Calculated properties

crystal	system	method	result
the second transition state in the aqueous oxidation of the Al-N bond of Al(OH)2(H2O)-NH2 (a cluster model of AlN) by H2O2	3 further explicit waters, etchant at 1 mol/L, multistep oxidation; at this point: N-O forms, Al-N breaks, O-O breaks and H transfer	B3LYP-D4/C-PCM	r(Al–N_leaving) 2.565 Å; magnitude of the imaginary vibrational frequency 493 cm⁻¹
the reactant complex of the gas-phase ligand exchange Ti(N(CH3)2)3Cp + AlCl3 → Ti(N(CH3)2)2CpCl + Al(N(CH3)2)Cl2	singlet	ωB97X-D3(BJ)	r(Al–N) for the bond made in the reaction 1.94 Å; Mayer bond order of the Al–N bond formed in the reaction 0.66